Hf3V2In3 (Immm) was studied in MACE-MPA-0 (machine-learned potential), where its formation energy equals 0.00 eV per atom.
Within BEEF-vdW, scheelite-type lead tungsten oxide is found to have a formation energy of -2.00 eV per atom. In experiments on PbWO4 (I41/a), the formation enthalpy is -1121 kJ/mol (tetragonal).
Within GGA-PBEsol, Fe₅Co₃PtNi (P4mm, tetragonal) (remark: doubtful) is found to have a formation energy of -0.02 eV per atom.
Within SevenNet-l3i5 (machine-learned potential), Cs₃RbS₂ (P4̄m2, tetragonal) is found to have a formation energy of -1.02 eV per atom.
Within OFR2, Y₃P₂ (R3̄m, rhombohedral) is found to have a formation energy of -1.38 eV per atom.
Within GGA-PBEsol, CdSiO₃ (cadmium metasilicate) (R3̄, rhombohedral) is found to have a formation energy of -2.11 eV per atom. When CdSiO3 (phase not stated) is measured, the formation enthalpy is -271.06 kcal/mol, or -2.3509 eV/atom (298 K).
AgMnSnSe₄ (Imma, orthorhombic) was studied in AM05 (remark: doubtful: it includes the strain energy of another functional's geometry), where its formation energy equals -0.30 eV per atom.
Within r²SCAN, WCo₃ (R3̄m, rhombohedral) is found to have a formation energy of 0.09 eV per atom.
TiMoNiGa₅ (Pmm2, orthorhombic) was studied in r²SCAN, where its formation energy equals -0.28 eV per atom.
Within WC, Tl₂PdF₃Cl (Amm2, orthorhombic) is found to have a formation energy of -1.42 eV per atom.
Within r²SCAN, RaBi2O6 (P-31m) is found to have a formation energy of -1.50 eV per atom.
CCl₃F₃Si (C2/m, monoclinic) was studied in HSE06+D3(BJ) (remark: doubtful: it includes the strain energy of another functional's geometry), where its formation energy equals -1.54 eV per atom.
Within SevenNet-0 (machine-learned potential), YIn₂Ga₂N₅ (Immm, orthorhombic) is found to have a formation energy of -0.25 eV per atom.
Fe₇Pt (Pmmm, orthorhombic) was studied in PET-OMat-S (machine-learned potential), where its formation energy equals -0.03 eV per atom.
ZrGe₂ (zirconium digermanide) (P6₂22, hexagonal) was studied in PET-OMat-S (machine-learned potential), where its formation energy equals -0.54 eV per atom.
Sc₂FeAl₄Ge₂ (I4/mmm, tetragonal) was studied in DFT-LDA (remark: doubtful: it includes the strain energy of another functional's geometry), where its formation energy equals -0.62 eV per atom.
Within r²SCAN-L, NiGe₂ (nickel digermanide) (I4/mmm, tetragonal) (remark: doubtful: it includes the strain energy of another functional's geometry) is found to have a formation energy of 0.28 eV per atom.
Within r²SCAN-L, ZrFePd2 (I4/mmm) is found to have a formation energy of -0.43 eV per atom.
Within GGA-PBEsol, Nb₃As₂ (P4/m, tetragonal) is found to have a formation energy of -0.65 eV per atom.
CsKMgPb (Ama2) was studied in PET-OMAD-S (machine-learned potential), where its formation energy equals -0.14 eV per atom.
BaGe₂ (barium digermanide) (I4/mmm, tetragonal) was studied in r²SCAN, where its formation energy equals -0.32 eV per atom.
Au4Ag (I4/m) was studied in SevenNet-l3i5 (machine-learned potential), where its formation energy equals -0.03 eV per atom.
In₂GeSTe₂ (P3m1, trigonal) was studied in optPBE-vdW, where its formation energy equals -0.28 eV per atom.
Within RPA@r²SCAN, PdCu2Zn2 (R-3m) is found to have a formation energy of -0.28 eV per atom.